We ran DD-PBE0 on HSE06 geometries on the W(i) defect in monoclinic HfO2 (q = -1, S = 1/2, approximately C1 symmetry) and found that its total hafnium spin population is 0.04 electrons, its total oxygen spin population is 0.25 electrons and its total tungsten spin population is 0.71 electrons.
We ran HSE06 on Ti on Hf's site in HfZrO4 (space group Pc) (polar orthorhombic phase, Hf and Zr in alternate (001) planes, charge -1, spin 1/2, about C1 symmetry) and found that its total hafnium spin population is 0.00 electrons, its total oxygen spin population is 0.07 electrons, its total titanium spin population is 0.91 electrons and its total zirconium spin population is 0.02 electrons.
We ran DD-PBE0 on HSE06 geometries on N on O's site next to a vacancy of O in HfSiO4 (space group I41/amd) (charge 0, spin 1/2, about Cs symmetry) (remark: this charge is never the stable one) and found that its total hafnium spin population is 0.17 electrons, its total nitrogen spin population is 0.11 electrons, its total oxygen spin population is 0.24 electrons and its total silicon spin population is 0.47 electrons.